First-principles data

* amorphous InGaO_x (In/Ga = 1/5), O atom (bonded to 1 In and 2 Ga at 1.90 to 2.14 Å), undefected host, quenched structure no. 1: HSE06 on r²SCAN geometries (remark: such values missed their lab check; a learned potential made the glass) NQCC C_Q for ¹⁷O 4.22 MHz
* dimerized (100) surface of Si<sub>0.5</sub>Ge<sub>0.5</sub> with (2×1) periodicity and one hydrogen atom adsorbed on each dimer atom, O atom (in C2H2F3O2; bonded to H and C) of reacted CF3COOH (turned into C2H2F3O2 (with H from the slab, on Si)), coverage = 0.82/nm2: HSE06 ΔSCF on r²SCAN+rVV10 geometries (remark: one random arrangement of the alloy; other products may be lower) E<sub>B</sub>(O 1s) (adsorbate-free surface E<sub>vac</sub> = 0, calibrated to one experimental line) 538.02 eV
* pristine W(110), MoCl5 adsorbed on a full inhibitor layer of isopropanol (bound by iPrOH → C3H7O* + ½ H2; 4.0 per nm²), less one molecule per cell,, 1.48 nm² supercell, gas pressure 10 Pa: transition-state theory on r²SCAN+rVV10 (remark: not checked against measurements; with estimated vibrations) log10(equilibrium coverage) of the molecularly adsorbed species at 400 °C, as a fraction of sites and with reactions neglected 0.0
* amorphous In-Ga-Zn oxide (In:Ga:Zn = 2:1:1), In atom (bonded to 7 O; to 6 O without the defect; 2.64 Å from the defect) at interstitial H (charge -1; as a hydroxyl; nearest metals Ga at 2.4 Å, In at 2.5 Å, In at 2.6 Å, Zn at 2.7 Å and In at 3.0 Å): r2SCAN meta-GGA (remark: such values missed their lab check, which had only other elements; a learned potential made the glass; it may ionize in a larger cell; metals trap two of the electrons, and in HSE06 such forms are almost never as stable as charge +1) quadrupole coupling constant C_Q of ¹¹⁵In 145 MHz, asymmetry parameter η of the electric field gradient tensor 0.49
* SiCl<sub>3</sub>OC(CH<sub>3</sub>)(CHC(CH<sub>3</sub>)(O))* on mixed Ni/Si-terminated NiSi(111): optB88-vdW//rev-vdW-DF2 (remark: the same calculation in rev-vdW-DF2 missed its lab check on binding energies; a lower, chelated state may have been missed) ΔG<sub>ads</sub> (harmonic approximation, 200 °C, 10 Pa) -0.79 eV, ΔG<sub>ads</sub> (harmonic approximation, 300 °C, 10 Pa) -0.48 eV, ΔG<sub>ads</sub> (harmonic approximation, 400 °C, 10 Pa) -0.17 eV
* adsorption structure of WCl<sub>5</sub> on dehydrated a-SiO<sub>2</sub> bearing 1.4 free OH nm⁻² and strained, surface-exposed silicon atoms, non-dissociative adsorption, θ = 0.69 nm⁻²: RPBE-D3//r²SCAN+rVV10 (remark: the same calculation in r2SCAN+rVV10 missed its lab check; one small patch, and a learned potential made the glass; the surface is metastable, as it has a lower form; at best metastable, as a reacted form is lower in r2SCAN+rVV10; a bond of the surface opens) E<sub>ad</sub> (negative values indicate attraction to the surface) -0.84 eV
* zinc-blende gallium(III) arsenide (space group #216), O–vacancy defect pair (O<sub>As</sub>–V<sub>Ga</sub>), charge -1, spin 1/2, about Cs symmetry, nucleus: As with 4 Ga at 2.45 to 2.47 Å, 4.16 Å from the atom with the most spin, mean of 2 alike, the lower in isotropic coupling's size of 2 such: DD-PBE0 on HSE06 geometries spin density integrated over the atom's Voronoi cell 0.021 electrons
* 4H-SiC (space group P63mc), Be on C's site, on the quasi-cubic site of C, net spin 2 μB at charge +2 and 3 μB at charge +1, in a metastable form at charge +2: r2SCAN meta-GGA (remark: it has rearranged away from the named sites; one charge is never the lowest (negative U); one vibration describes it poorly; the carrier moves to other atoms on the way, and a lower barrier may exist; the carrier changes its orbital on the way; such barriers missed their lab check, and real ones can be far lower) classical electron capture barrier at charge +2 from the configuration coordinate diagram 2.02 eV, Marcus barrier for electron capture in charge state +2 0.38 eV
* bare molybdenum(110) versus amorphous SiO<sub>2</sub>, OH coverage 4.1 nm⁻², initial uptake of MoO2Cl2 after the inhibitor methanesulfonic acid (100 Pa; a layer with a one-molecule gap in each cell wherever it stays), p<sub>precursor</sub> = 10 Pa: transition-state theory on optB88-vdW//r²SCAN+rVV10 (no better than guessing on published processes) (remark: r2SCAN+rVV10 missed its lab check on sticking probabilities; first steps on ideal surfaces, not a film's selectivity; one patch of a glass that a learned potential made; the limits are for a further step that takes 1 s or no time; the slab has a lower form; this approach missed its lab check on selectivity; uptake on Mo(110) is rough) log10 uptake-rate ratio, Mo(110) over SiO<sub>2</sub>, at 250 °C (lower bound) -4.8, upper bound on log10 of the uptake-rate ratio, Mo(110) to SiO<sub>2</sub>, at 250 °C 7.0
* amorphous InGaO_x (In/Ga = 2/1), O atom (bonded to 3 In; to 4 In without the defect; 3.70 Å from the defect) at an O vacancy (charge 0; the missing O was bonded to 1 In and 2 Ga; nearest metals In at 1.7 Å, Ga at 1.8 Å, Ga at 2.5 Å, Ga at 3.3 Å and In at 3.4 Å): r2SCAN meta-GGA (remark: such values missed their lab check; a learned potential made the glass; includes a lasting rearrangement of the glass) NQCC C_Q for ¹⁷O 4.61 MHz, asymmetry parameter η of the electric field gradient tensor 0.51
* amorphous multicomponent oxide with In, Ga and Zn cations in a mole ratio of 3:1:2, Zn atom (bonded to 4 O; 3.32 Å from the defect) at interstitial H (charge -1; as a hydroxyl; nearest metals Zn at 2.5 Å, Ga at 2.9 Å, In at 2.9 Å, Ga at 2.9 Å and In at 3.0 Å): r2SCAN meta-GGA (remark: not checked against measurements; a learned potential made the glass; it may ionize in a larger cell; metals trap two of the electrons, and in HSE06 such forms are almost never as stable as charge +1; without the cell's charged background, about 0.2 eV higher per unit of positive charge; with the core hole its sign may differ) initial-state Zn 1s core-level shift (CLS) from the mean Zn binding energy in the defect-free film 0.29 eV, defect-induced initial-state shift in the Zn 1s binding energy of the same atom 0.37 eV
* scandium trialuminide (space group #221), substitutional In impurity at the Al site: RPBE + defect scattering theory (remark: not checked against measurements) Δρ<sub>0</sub>/c in the dilute limit 0.644 μΩ cm per at.%
* H<sub>2</sub>S on the SrO-terminated, hydroxylated tetragonal SrTiO<sub>3</sub>(001) surface (3.3 nm⁻² OH bridging two Sr atoms, 3.3 nm⁻² lattice OH), non-dissociative adsorption, θ = 0.83 nm⁻²: rev-vdW-DF2//r²SCAN+rVV10 (remark: not checked against measurements; the real surface's reconstruction is left out; the surface is metastable, as it has a lower form; at best metastable, as a reacted form is lower in r2SCAN+rVV10) E<sub>ad</sub> (negative values indicate attraction to the surface) -0.60 eV
* amorphous Al2O3 with 7.2 OH per nm², reaction MoCl5 → MoCl4* + Cl* at a full inhibitor layer of methanesulfonic acid (bound by MeSO3H + OH* → CH3SO3* + H2O; 3.6 per nm²), less one molecule per cell,, 1.11 nm² cell, gas at 10 Pa: transition-state theory on r²SCAN+rVV10 (remark: not checked against measurements; an unconfirmed saddle; one patch of a glass that a learned potential made; the product can fall back, so it assumes a further step that takes 1 s; the slab has a lower form; with estimated vibrations) common logarithm of the net per-site reaction rate in s⁻¹ at 250 °C, competition from other reactions ignored -0.9, common logarithm of the net per-site reaction rate in s⁻¹ at 400 °C, competition from other reactions ignored -3.8, common logarithm of the net per-site reaction rate in s⁻¹ at 550 °C, competition from other reactions ignored -5.6
* ruthenium metal (space group #194), substitutional Mn on the Ru site at the maximum of the generalized stacking fault energy (GSFE) curve for 1/3[-12-10] slip on the (10-10) plane: r2SCAN meta-GGA Bader charge of Mn at the site nearest the fault plane 0.74 e, shortest interatomic distance from Mn at the site adjacent to the fault plane (closest site) 2.536 Å, net atomic charge of Mn from Bader analysis, far from the fault 0.69 e, nearest-neighbor distance of Mn far from the fault 2.644 Å, V<sub>rel</sub> (far from the fault) -0.3 Å3
* the gas-phase reaction Bi(tBu)Cl2 → BiCl2 + tBu: PBE0-D3(BJ) (remark: not checked against measurements) BDE at 298 K 178.8 kJ/mol, reaction entropy at a temperature of 298 K and a pressure of 1 bar 196 J/(mol K)
* ionizing collision of an electron with a free PH<sub>2</sub>(NCO) molecule producing PH(NCO) + H⁺ + 2e: B2GP-PLYP-D3(BJ)//ωB97X-D3(BJ) (remark: not checked against measurements) 0 K thermochemical threshold energy 16.72 eV
* substitutional fluorine impurity (F_O) in amorphous In-Ga-Zn-O of composition In:Ga:Zn = 1:1:2, at an O site with original bond lengths of 1.79 and 1.85 Å (Ga–O) and 1.94 Å (Zn–O): HSE06 hybrid DFT (remark: a learned potential made the glass; not checked against measurements; one site in one model) O vacancy filling energy relative to ½F<sub>2</sub> (q = 0 empty, q = +1 filled, E<sub>F</sub> at the CBM, negative if exothermic) -3.68 eV, O vacancy filling energy relative to ½F<sub>2</sub> (q = +2 empty, q = +1 filled, E<sub>F</sub> at the CBM, negative if exothermic) -3.80 eV
* gas-phase reaction Al(EtCp)Cl2 → Al(EtCp)Cl + Cl: a collision-limit estimate on ωB97M-V//PBE0-D3(BJ) with Lindemann falloff (remark: not checked against measurements) decadic logarithm of the maximum rate coefficient in s⁻¹ at 300 °C in 100 Pa of N<sub>2</sub> -26.8
* TiN(111) terminated by a full O overlayer where the next N plane would sit, with one H per three O, reaction O-H* + MoOCl4 → O-MoOCl3* + HCl, cell footprint 0.93 nm²: optB88-vdW//r²SCAN+rVV10 (remark: not checked against measurements) E(adsorbed products) − E(separated reactants) -1.41 eV, overall reaction energy, separated reactants to separated products -0.93 eV, desorption energy of the gaseous by-product 0.48 eV
* In-substituted m-phase ZrO<sub>2</sub> (P21/c) with an In cation fraction of 6.25% and a compensating O-vacancy fraction of 1.56%, polar-phase (001) in-plane lattice, ε<sub>∥</sub> = +2%, this phase in its lowest-energy epitaxial orientation, single quasirandom Zr<sub>30</sub>In<sub>2</sub>O<sub>63</sub> supercell: HSE06 on r²SCAN+rVV10 geometries (remark: not checked against measurements) theoretical band gap E<sub>g</sub> (counting any defect levels) 4.89 eV
* atomic H overlayer on Si-terminated PtSi(011), with axes b < a < c, 1.58 nm² of surface per periodic cell: optB88-vdW//rev-vdW-DF2 (remark: not checked against measurements; the surface itself rearranges) mean formation energy per adsorbate at 15.2 per nm², against H<sub>2</sub>(g) -0.06 eV, mean formation energy per adsorbate at 17.7 per nm², against H<sub>2</sub>(g) 0.03 eV, mean formation energy per adsorbate at 20.3 per nm², against H<sub>2</sub>(g) 0.09 eV, mean formation energy per adsorbate at 23.4 per nm², against H<sub>2</sub>(g) 0.18 eV
* wurtzite GaN doped with 20.8% B on the cation sites, zero external stress, random alloy modelled by one Ga<sub>38</sub>B<sub>10</sub>N<sub>48</sub> SQS, no domain walls: r²SCAN+rVV10 (remark: not checked against measurements) e31 -0.47 C/m2, e15 -0.24 C/m2, e<sub>31</sub>,eff of a substrate-clamped thin film -0.49 C/m2
* Ti2N (space group P42/mnm), C migration by the interstitial mechanism, at rest C takes a site of N and pushes that atom out, in the slowest direction, within the (001) plane: r²SCAN+rVV10 + harmonic transition-state theory on rescaled r²SCAN geometries and vibrations (remark: not checked against measurements; the lowest interstitial has a host atom off its site, which may take a high barrier to reach; in the undisturbed crystal it would dissolve less, bind to vacancies much more strongly and perhaps move faster; reaching this path from the most stable site may cost more) base-10 logarithm of the diffusivity D (m²/s) at 100 °C -46.9, base-10 logarithm of the diffusivity D (m²/s) at 400 °C -29.4, base-10 logarithm of the diffusivity D (m²/s) at 800 °C -21.4, apparent activation energy of the diffusion coefficient at 400 °C 2.90 eV, base-10 logarithm of the Arrhenius prefactor for diffusion in m²/s at 400 °C -7.7
* copper (space group #225), stretched along [210], otherwise unconstrained: r2SCAN meta-GGA transverse strain along [001] at 10% tensile strain -10.3 %
* rutile titania (space group #136), substitutional F impurity at the O site, charge 0, spin 1/2, about Cs symmetry, nucleus: Ti with 5 O at 1.98 to 2.04 Å and 1 F at 2.08 Å, with the most spin: r²SCAN on HSE06 geometries spin density integrated over the atom's Voronoi cell 0.553 electrons
* CsCl-type BeCu, (110) surface orientation, in-plane transport direction orthogonal to [001], no grain boundaries, purely diffuse surface scattering: r²SCAN + a Boltzmann size-effect model (remark: not checked against measurements; its bulk resistivity comes from a calculation that missed its lab check) resistivity at 295 K for a film thickness of 5 nm 9.34 μΩ-cm, resistivity at 295 K for a film thickness of 10 nm 6.88 μΩ-cm, resistivity at 295 K for a film thickness of 20 nm 5.39 μΩ-cm
* IGZO (space group #10), substitutional S impurity at the O site, with an ordered cation distribution, O site with local environment 1 Ga + 3 In, mean neighbour distance 2.15 Å, net spin moment 1 μB when the charge is +5 and 0 μB when it is +4, in a metastable geometry when it is +4: DD-r²SCAN (remark: it has rearranged away from the named sites; one charge is never the lowest (negative U); an unsure charge correction) (5+/4+) thermodynamic transition level above the valence band edge 0.82 eV, (5+/4+) thermodynamic transition level below the conduction band edge 3.26 eV
* pair of neutral Kr and Mo atoms in vacuum, lowest-energy spin-unrestricted solution found: scalar-relativistic r²SCAN S² expectation value at an internuclear distance of 2.2 Å 12, S² expectation value at an internuclear distance of 2.4 Å 12, S² expectation value at an internuclear distance of 2.6 Å 12, S² expectation value at an internuclear distance of 2.8 Å 12, S² expectation value at an internuclear distance of 3 Å 12, S² expectation value at an internuclear distance of 3.25 Å 12
* V_O defect in amorphous In-Ga-Zn oxide, In/Ga/Zn = 1/4/1, averaged over O sites coordinated by 2 In, 1 Ga and 1 Zn: r2SCAN meta-GGA (remark: a learned potential made the glass; not checked against measurements) ΔE<sub>site</sub> relative to the average oxygen site (charge +2) -0.11 eV
* amorphous In-Zn oxide (In:Zn = 1:3), O atom (bonded to 1 In and 2 Zn; 1.51 Å from the defect) at interstitial H (charge +1; as a hydroxyl; nearest metals Zn at 2.3 Å, Zn at 2.3 Å, Zn at 2.5 Å, Zn at 2.5 Å and In at 2.6 Å): LAK on r²SCAN geometries (remark: such values missed their lab check; a learned potential made the glass) NQCC C_Q for ¹⁷O 3.26 MHz
* pristine Mo(110), reaction Ru(EtCp)2 → Ru(EtCp)* + EtCp* (Ru(EtCp)2 = bis(ethylcyclopentadienyl)ruthenium) at a full inhibitor layer of butanal (bound by butanal → C4H7O* + ½ H2; 5.9 per nm²), 1.54 nm² supercell, gas pressure 10 Pa: transition-state theory on optB88-vdW//r²SCAN+rVV10 (remark: not checked against measurements; a structure isn't fully relaxed; from a constrained structure, not a true saddle; its electronic state is in doubt; the final products' energy is unknown; with estimated vibrations) common logarithm of the net per-site reaction rate in s⁻¹ at 150 °C, competition from other reactions ignored -91.3, common logarithm of the net per-site reaction rate in s⁻¹ at 250 °C, competition from other reactions ignored -74.2, common logarithm of the net per-site reaction rate in s⁻¹ at 350 °C, competition from other reactions ignored -62.5